α-cristobalite SiO2(101) surface with 4.9 single silanol groups per nm², Ga atom (in CH5GaN; bonded to N and C, and to 2 O of the surface) of the adsorbed product of the step O-GaMe2* + NH3 → O-GaMe(NH2)* + CH4 (earlier: GaMe3 binds at O-H and loses Me as CH4), at a coverage of 0.61/nm² by PBEsol ΔSCF on r2SCAN+rVV10 geometries (remark: its lab check passed, but had no case like this; its calibration, in a metal, may not carry over; the product may have lower forms) → EB(Ga 2p3/2) (adsorbate-free surface E_vac = 0, calibrated to one experimental line) 1123.52 eV
GaAs(110) (clean surface), surface Ga atom (bonded to 3 As, and to Cl of the adsorbate; 0.5 Å below the adsorbate-free surface's top heavy atom) beside intact adsorbed ZrCl4, at a coverage of 0.74/nm² by r2SCAN ΔSCF on r2SCAN+rVV10 geometries (remark: its lab check passed, but had no case like this; its calibration, in a metal, may not carry over) → EB(Ga 2p3/2) (adsorbate-free surface E_vac = 0, calibrated to one experimental line) 1122.04 eV
hydroxylated monoclinic ZrO2(-111) slab carrying 2.3 terminal OH groups, 2.3 bridging OH groups and 2.3 H2O molecules per square nanometer of surface, Ga atom (in C2H6Ga; bonded to 2 C, and to 2 O of the surface) of the adsorbed product of the step O-H* + GaMe3 → O-GaMe2* + CH4, at a coverage of 0.75/nm² by PBEsol ΔSCF on r2SCAN+rVV10 geometries (remark: its lab check passed, but had no case like this; its calibration, in a metal, may not carry over; the product may have lower forms) → EB(Ga 2p3/2) (adsorbate-free surface E_vac = 0, calibrated to one experimental line) 1121.56 eV
OH-terminated β-Ga2O3(010) with 5.8 terminal and 5.8 bridging hydroxyls per nm², Ga atom (in CH3Ga; bonded to C, and to 4 O of the surface) of the adsorbed product of the step O-H* + O-GaMe2* → (O)2GaMe* + CH4 (earlier: GaMe3 binds at O-H and loses Me as CH4), at a coverage of 0.73/nm² by r2SCAN ΔSCF on r2SCAN+rVV10 geometries (remark: its lab check passed, but had no case like this; its calibration, in a metal, may not carry over; the product may have lower forms) → EB(Ga 2p3/2) (adsorbate-free surface E_vac = 0, calibrated to one experimental line) 1122.15 eV
clean Pd(111), Ga atom (in CH3Ga; bonded to C, and to 3 Pd of the surface) of reacted GaMe3 (split into CH3Ga (on Pd) and 2 × CH3 (on Pd)), at a coverage of 0.95/nm² by r2SCAN ΔSCF on r2SCAN+rVV10 geometries (remark: its lab check passed, but had no case like this; its calibration, in a metal, may not carry over; other products may be lower) → Ga 2p3/2 core-level binding energy relative to EF (calibrated against one experimental peak) 1116.20 eV
rutile SnO2(110) bearing terminal and bridging OH at 4.7 and 4.7 nm⁻² respectively, Ga atom (in C2H5Ga; bonded to C, and to 4 O of the surface) of the adsorbed product of the step O-H* + O-GaEt2* → (O)2GaEt* + C2H6 (earlier: GaEt3 binds at O-H and loses Et as C2H6), at a coverage of 0.78/nm² by r2SCAN ΔSCF on r2SCAN+rVV10 geometries (remark: its lab check passed, but had no case like this; its calibration, in a metal, may not carry over; the product may have lower forms) → EB(Ga 2p3/2) (adsorbate-free surface E_vac = 0, calibrated to one experimental line) 1123.02 eV